Calculated properties

Within r2SCAN meta-GGA, CsAuTe2Se in C2/c is found to have a volume of 38 Å3/atom.

Within DFT (PBEsol), MgAg$_2$SnTe$_3$Se in Cm is found to have an energy relative to the composition-weighted average of MgAg$_2$SnTe$_4$ and MgAg$_2$SnSe$_4$ in their I$\bar{4}$2m forms of 4.872 meV per atom.

Within r2SCAN+rVV10, PbSnTe$_2$ in Amm2 is found to have an electron effective mass of 0.19 m0.

RbCrSe$_2$(11$\bar{2}$0) surface in R3m (film thickness 3.8 Å) was studied in DFT (PBEsol), where its surface energy per unit area equals 0.3 J/m^2.

The $\mathrm{Sr_{K}}$ defect in CsKSb$_3$ in Fmmm (sublattice concentration 1/6) was studied in OFR2, where its calculated highest occupied to lowest unoccupied eigenvalue gap equals 0.000 eV.

The neutral $\mathrm{As_{P}}$ defect (site 2 of 2) in In$_3$PAsSb in Pmm2 (24 atoms/cell) was studied in HSE06 hybrid DFT, where its calculated largest spacing between adjacent energy levels near the Fermi level equals 0.320 eV and its calculated highest occupied to lowest unoccupied eigenvalue gap equals 0.320 eV.

Within r2SCAN meta-GGA, CsNaTe(100) surface in P4/nmm (film thickness 13.1 Å) is found to have a surface energy per unit area of 0.3 J/m^2.

Within MACE-MPA-0 (machine-learned potential), Ca$_2$CdAsBi(100) surface in Cmc2$_1$ (film thickness 6.7 Å) is found to have a surface energy per unit area of 0.7 J/m^2.